Calculated properties

Calculations on the band of the C-N stretch of N bonded to C and Mo (mixed with the skeletal bend at C bonded to three C and N; Mo-N stretch of N bonded to C and Mo; one mode per cell) at the reacting site after the step O-H* + Mo(NtBu)2(NMe2)2 → O-Mo(NtBu)2(NMe2)* + HNMe2 on Q³ α-cristobalite SiO<sub>2</sub>(101) surface (4.9 SiOH nm⁻²) (cell area 1.6 nm²) with DFT (PBEsol) (remark: not checked against measurements; the product may have lower forms; rough, from few k-points) yield an infrared intensity (per cell, summed over both in-plane directions) of 210 km/mol.

With B2GP-PLYP-D3(BJ)//ωB97X-D3(BJ), we obtain for gaseous OBr2 (name: oxygen dibromide) (remark: not checked against measurements) a vertical ionization energy of 10.17 eV, a vertical electron affinity of 1.51 eV, an adiabatic electron affinity of 2.47 eV and an anion vertical detachment energy of 3.66 eV.

Calculations on an O atom (bonded to 1 In and 2 Ga at 1.85 to 2.16 Å) in amorphous InGaZnO<sub>4</sub> with a low mass density of 4.75 g cm⁻³ (quenched, defect-free, sample ID 3) with r²SCAN with semicore states (remark: such values missed their lab check; a learned potential made the glass) yield a quadrupole coupling C_Q of ¹⁷O of 4.96 MHz.

With r²SCAN+rVV10, we obtain for a shorted capacitor of tetragonal (P4mm) BaTiO3 (001) between SrO-ended SrRuO3(001) electrodes (17 cation planes thick, ending in TiO2, cubic perovskite SrRuO3 strained to fit the film, abrupt single-domain model, with Al in place of all the outermost cations at its top interface, polarized toward the top interface, reached by spontaneous reversal from the opposite polarity, at the interface that the polarization points away from) (remark: not checked against measurements) a distance from the film's outermost cations to the electrode's first plane of 1.98 Å, a buckling of the electrode's first plane of 0.11 Å, a Bader charge of the nearer half of the electrode of 2.18 e/nm², a mean Bader charge of the film's outermost O of -1.31 e and a greatest height of the film's O beyond its outermost cations of 0.14 Å.

With DFT (r2SCAN), we obtain for Si substituting for Al at the Σ5 (210)[001] symmetric tilt grain boundary in CsCl-type RuAl (most stable site, one solute atom per 1.19 nm²) a shortest Si-Ru distance from the solute of 2.36 Å, a shortest Si-Al distance from the solute of 2.65 Å and a Voronoi volume of the Si solute of 12.1 Å³.

With scalar-relativistic LDA, we obtain for an isolated neutral Cl–Hf atom pair (classical trajectories on the repulsive branch of the lowest potential curve found, at the stated c.m. energy) (remark: not checked against measurements) a momentum-transfer cross section (at 100 eV) of 4.08 Å², a momentum-transfer cross section (at 300 eV) of 2.51 Å², a momentum-transfer cross section (at 1000 eV) of 1.33 Å² and a momentum-transfer cross section (at 3000 eV) of 0.691 Å².

With ωB97M-V//ωB97X-D3(BJ), we obtain for the gas-phase dissociative ionization e⁻ + ScCl2(NCO) → ScCl(NCO)⁺ + Cl + 2 e⁻ (remark: not checked against measurements) a thermochemical threshold energy at 0 K of 12.10 eV.

Calculations on H_ad on free-standing ML GaSe with rev-vdW-DF2 yield a most stable charge with Fermi level in mid gap of 1 e.

Calculations on the reaction of adsorbed Nb(CH<sub>3</sub>O)<sub>2</sub> with adsorbed H to form adsorbed Nb(CH<sub>3</sub>O) and adsorbed CH<sub>3</sub>OH on the Si-terminated (10-12) facet of NbSi<sub>2</sub> with harmonic transition-state theory on optB88-vdW//rev-vdW-DF2 (remark: the same calculation in rev-vdW-DF2 missed its lab check on barriers; a lower path, on which other bonds change too, may exist; only an estimate, as no saddle converged) yield a log10 of the forward rate constant in s⁻¹ (200 °C, per site at unit coverages) of -8.8, a log10 of the forward rate constant in s⁻¹ (300 °C, per site at unit coverages) of -5.0, a log10 of the forward rate constant in s⁻¹ (400 °C, per site at unit coverages) of -2.3 and a log10 of the backward rate constant in s⁻¹ (300 °C, per site at unit coverages) of 4.2.

Calculations on Be-doped rock-salt MgO (4 Be replacing Mg in 16 formula units) (one quasi-random cell, (001) film clamped to the lattice of VN, space group P1, pseudocubic axes a ≤ b) with r²SCAN+rVV10 (remark: not checked against measurements) yield a lattice constant a of 4.082 Å, a lattice constant b of 4.090 Å, a lattice constant c of 4.222 Å, a volume per formula unit of 17.61 Å³ and a largest deviation of a cell angle from 90° of 1.5 degrees.

Calculations on P on N's site in wurtzite GaN (P63mc) (charge +1, spin 1/2, about C1 symmetry) with DD-PBE0 on HSE06 geometries yield a net spin on all the Ga atoms of 0.06 electrons, a net spin on all the N atoms of 0.62 electrons and a net spin on all the P atoms of 0.32 electrons.

With transition-state theory on rev-vdW-DF2//r²SCAN+rVV10, we obtain for the reaction C4H12NSi* + H2O → C4H13NOSi + H* at a full inhibitor layer of bis(dimethylamino)dimethylsilane (bound by SiMe2(NMe2)2 + H* → SiC4H12N* + C2H7N; 1.4 per nm²) on Cu2O(100) with 5.6 bridging OH per nm² (a model of copper's native oxide) (1.43 nm² cell, gas at 10 Pa) (remark: r2SCAN+rVV10 missed its lab check on layers' densities and losses; with estimated vibrations) a log10 of the net rate per site in s⁻¹, ignoring competing reactions (150 °C) of -13.4, a log10 of the net rate per site in s⁻¹, ignoring competing reactions (250 °C) of -10.8, a log10 of the net rate per site in s⁻¹, ignoring competing reactions (350 °C) of -9.0 and a log10 of the net rate per site in s⁻¹, ignoring competing reactions (450 °C) of -7.7.

Calculations on a Ga atom (bonded to 4 O; 3.35 Å from the defect) at interstitial H (charge -1; as H on metal; nearest metals Ga at 1.6 Å, Ga at 2.2 Å, Ga at 3.2 Å, Ga at 3.3 Å and In at 3.4 Å) in amorphous In-Ga-Zn oxide (In:Ga:Zn = 1:4:1) with DFT (r2SCAN) (remark: not checked against measurements; a learned potential made the glass; usually not the lowest form at this charge; includes a lasting rearrangement of the glass; without the cell's charged background, about 0.2 eV higher per unit of positive charge; with the core hole its sign may differ) yield an initial-state Ga 1s binding-energy shift (relative to its element's mean in the defect-free film) of 0.15 eV and an initial-state Ga 1s binding-energy shift (relative to the same atom without the defect) of -0.02 eV.

Calculations on the band of the C-H stretch of CH2 bonded to C and N (the highest in wavenumber of 3 such; 2 modes per cell) at the reacting site after the step Hf(NEtMe)4 → Hf(NEtMe)3* + NEtMe* on β-Si<sub>3</sub>N<sub>4</sub>(0001) with no adsorbed species (cell area 1.5 nm²) with rev-vdW-DF2 (remark: the product may have lower forms) yield a mean length of the stretching bonds of 1.099 Å.

With RPBE//rev-vdW-DF2, we obtain for the reaction Ti(C2H5)F3* + H* → TiF3* + C2H6* on Al-terminated Al3Ti(110) an activation barrier from the separately adsorbed reactants of 0.51 eV.

With scalar-relativistic CCSD(T), we obtain for an isolated neutral Pd–Pb atom pair (lowest-energy state found, with respect to the isolated atoms) (remark: not checked against measurements; lacks spin-orbit coupling, which matters here) an interaction energy (1.2 Å apart) of 134.9 eV, an interaction energy (1.3 Å apart) of 87.64 eV, an interaction energy (1.4 Å apart) of 56.33 eV, an interaction energy (1.5 Å apart) of 35.59 eV, an interaction energy (1.6 Å apart) of 21.74 eV and an interaction energy (1.8 Å apart) of 6.664 eV.